First-principles data

PBE0+D3(BJ) predicts that the Ag2 Cl5 Na3(010) surface (Immm, No. 71) (thickness t = 11.0 Å) has an ionization potential (IP) of 6.45 eV.

DFT (PBE) gives the Bi1 Br1 Hg1 Zn1(11-20) surface (P3m1, No. 156) (thickness t = 7.0 Å) a conduction band minimum below the vacuum level of 4.07 eV.

PBE+D3 gives the Pb_{Al} defect in Al2 B3 Ga1 N3 P3 (P-62m, No. 189) (1-in-6 replacement) (remark: doubtful: it includes the strain energy of another functional's geometry) a substitution energy of 4.30 eV.

RPBE predicts that C2 Ge2 Pb1 Si3 (Pm, No. 6) (remark: doubtful: it includes the strain energy of another functional's geometry) has a ΔHf of 0.42 eV atom⁻¹.

HSEsol predicts that the (110) facet of coloradoite (HgTe) (thickness t = 11.5 Å) has an ionization potential (IP) of 5.30 eV. Experimentally, HgTe (F-43m) has an ionisation energy of 5.5 eV (photoelectric threshold).

BLYP predicts that V2RuCoSi2 (Pmn21) has a density of states N(E) averaged over approximately EF ± 0.4 eV of 0.936 states/eV per atom.

PET-OMat-S (machine-learned potential) gives the V_{Se}⁰ defect in Mn1 Se1 (P-3m1, No. 164) (supercell size: 36 atoms, chemical potential limit: Se-rich) a defect formation enthalpy ΔHf of 2.71 eV.

PBEsol+D3 predicts that ordered Cd0.2Hg0.8Te (I-4m2, No. 119) (remark: doubtful) has a stiffness matrix element C44 of 16.68 GPa, a Poisson's ratio from the Hill-averaged bulk and shear moduli of 0.391, a polycrystalline P-wave velocity of 2.942 km/s, a S-wave velocity of the polycrystalline material of 1.247 km/s and a Debye temperature (elastic) of 129.1 K.

DFT (PBEsol) gives the rock-salt TiN(001) surface (thickness t = 4.2 Å) a surface energy γ of 1.57 J/m².

DFT (PBEsol) predicts that Fe2 Mn1 Ni6 Pd3 (Pm, No. 6) has a density of states N(E) averaged over approximately EF ± 0.4 eV of 0.778 states/eV per atom, a degree of spin polarisation around EF of -40.59 % and a maximum local spin moment of 3.439 μ_B.

DFT (PBEsol) gives Al1 Ga3 In2 P6 (Cm, No. 8) an orientationally averaged effective hole mass (harmonic average) of 0.223 m₀ and an InGaP2–AlGaP2 mixing energy (Cm endmembers as reference) of 0.908 meV per atom.

r2SCAN+rVV10 predicts that the Al2 Ni1 Rh1(110) surface (P4/mmm, No. 123) (thickness t = 8.3 Å) (remark: doubtful: it includes the strain energy of another functional's geometry) has a surface energy γ of 2.05 J/m².

SevenNet-0 (machine-learned potential) predicts that a nanosheet of Cl1 F1 Y2 (remark: doubtful: the cell and its end members may not have kept one structure) has a ΔE_mix vs. isostructural 2D YCl and 2D YF of -9.587 meV per atom.

DFT (PBEsol) gives the tetragonal WSi2(001) surface (thickness t = 11.7 Å) a ⟨dNN⟩ of 2.561 Å, a film thickness measured between the outermost atomic centers of 10.29 Å and a closest atom–atom distance of 2.533 Å.

DFT (PBEsol) predicts that the As1 P1 Ta1(100) surface (C2/m, No. 12) (thickness t = 15.9 Å) has a ⟨dNN⟩ of 2.540 Å, a film thickness measured between the outermost atomic centers of 14.17 Å and a closest atom–atom distance of 2.410 Å.

PET-OMat-S (machine-learned potential) gives the O4 Pt1 Rh1(010) surface (Cmmm, No. 65) (thickness t = 6.4 Å) a surface energy γ of 0.98 J/m².

DFT (PBEsol) gives the (001) surface of orthorhombic NaO4Cl (Cmcm) (10.7 Å film) an ionization potential (IP) of 7.60 eV.

hybrid DFT (HSE06) predicts that the As2 Ca1 Ga1 Li1(11-20) surface (P3m1, No. 156) (thickness t = 8.3 Å) has a computed E_gap of 1.30 eV.

PET-OMat-S (machine-learned potential) predicts that In2Ga3AlAs6 (Cm) has a ΔHf of -0.30 eV atom⁻¹.

optB88-vdW gives Pt1 Si2 Zr1 (Pmn21, No. 31) a density of states N(E) averaged over approximately EF ± 0.4 eV of 0.348 states/eV per atom.

DFT (PBEsol) gives C substituting for N (next to 3 Mo and 3 Nb) in TiNb2MoN4 (P-3m1) (25% C) a density of states N(E) averaged over approximately EF ± 0.4 eV of 0.459 states/eV per atom.

MACE-MPA-0 (machine-learned potential) gives the Al_{i}⁰ defect in Al1 In1 Mg1 O4 (R3m, No. 160) (28-atom cell, μi = μi(pure element)) a defect formation enthalpy ΔHf of 3.65 eV.

PBE+D3(BJ) predicts that CaMg3Cl8 (C2/m) has an orientationally averaged effective hole mass (harmonic average) of 1.280 m₀, a Hill-averaged shear modulus GH of 11.42 GPa, an E_VRH of 28.82 GPa, a Γ-point frequency of the computational cell's topmost phonon branch of 336.6 cm⁻¹, a MgCl2–CaCl2 mixing energy (P-3m1 endmembers as reference) of 18.54 meV per atom and a Poisson's ratio from the Hill-averaged bulk and shear moduli of 0.262.

PW91 gives the (10-10) surface of w-BN (P63mc) (6.6 Å film) an ionization potential (IP) of 5.80 eV.

B3LYP predicts that ordered GeSe0.5S1.5 (Cm, No. 8) (remark: doubtful: it includes the strain energy of another functional's geometry) has a GeSe2–GeS2 mixing energy (Ibam endmembers as reference) of 0.474 meV per atom.

WC predicts that the hexagonal close-packed Lu(0001) surface (thickness t = 16.4 Å) (remark: doubtful: it includes the strain energy of another functional's geometry) has a surface energy γ of 1.28 J/m².

DFT (LDA) gives TaWMo (Fmm2) a density of states N(E) averaged over approximately EF ± 0.2 eV of 0.471 states/eV per atom and an average band velocity magnitude at EF of 7.946 10⁵ m/s.

HSE06+D3(BJ)-ATM predicts that the wurtzite AlN(10-10) surface (thickness t = 13.5 Å) has an ionization potential (IP) of 6.37 eV. In the lab, AlN (P63mc) shows an ionisation energy of 9.5 eV (air-exposed epitaxial film, unchanged after sputter and anneal, synchrotron ARUPS).

DFT (PBE) gives WMo (P4/mmm) a unit-cell parameter a of 3.173 Å, a c lattice constant of 9.526 Å, a crystallographic density Dx of 14.53 g cm⁻³, a ⟨dNN⟩ of 2.746 Å and a closest atom–atom distance of 2.743 Å.

DFT (PBEsol) gives the (001) surface of Hf3C2N (Immm) (4.9 Å film) a vacuum work function of 3.84 eV.

PBE+D3(BJ) gives a neutral S-on-Se antisite in Hf2S3Se (P3m1) (24-atom cell) (remark: doubtful) a density of states N(E) averaged over approximately EF ± 0.4 eV of 0.170 states/eV per atom.

DFT (PBE) predicts that C1 Hf1 N3 Zr3 (Amm2, No. 38) has an average volume per atom of 12.3 A^3/atom.